Formula	Space group	System	Functional	Remark	Result
MgYCu2	P6_3/mmc	-	PET-OMat-S (machine-learned potential)	-	volume 18.7 Å3/atom
Mg2LiNi	P4/mmm	on the lattice of Mg2PdNi	WC	doubtful	⟨v_F⟩ 6.196 10⁵ m/s